compound	symmetry	functional	remark	E_mix (ref. Cd2Zn4STe5 and Cd2Zn4SSe5, both Cm) [meV per atom]
Cd2Zn4STeSe4	Cm	DFT-HSE06	-	10.98
Cd2Zn4STe2Se3	Cm	revPBE0	doubtful: it includes the strain energy of another functional's geometry	4.894